We ran HISS on ordered HgAs0.25P1.75 in #1 and found that its energy relative to the composition-weighted average of HgP2 and HgAs2 in their Pna21 forms is 8.841 meV atom⁻¹.